First-principles data

## B diffusion along the coincidence interface of Ru(0001) with Ta-terminated WC-type TaN(0001), 16:13 surface unit cells, twist angle 13.9°, in-plane strain in TaN of 2.2% and 2.2%
PBEsol results
remark: the same calculation in r2SCAN missed its lab check; an idealized interface
energy of the substitutional B above the most stable state of B there: 0.92 eV
energy of the interstitial B above the most stable state of B there: 0.00 eV

## Cp adsorbed on Si-terminated HfSi(210) (axes b < c < a)
optB88-vdW//rev-vdW-DF2 results
remark: the same calculation in rev-vdW-DF2 missed its lab check
formation energy (against CH4(g) and H2(g)): 4.35 eV

## PH3 adspecies on the Al termination of Ni2Al3(10-11)
r2SCAN+rVV10//rev-vdW-DF2 results
remark: the same calculation in rev-vdW-DF2 missed its lab check
adsorption energy (negative if bound): -0.78 eV

## HfO2 (Pca21), interstitial O, net spin 0 μB at charge +2 and 1 μB at charge +1, in a metastable form at charge +2
DD-r2SCAN + one-dimensional multiphonon theory with HSE06 coupling results
remark: a lower electronic state was found; one charge is never the lowest (negative U); one vibration describes it poorly; such values missed their lab check badly, and real capture can be far faster
direct multiphonon capture cross-section at 300 K (hole capture at charge +1): 8.6e-23 cm²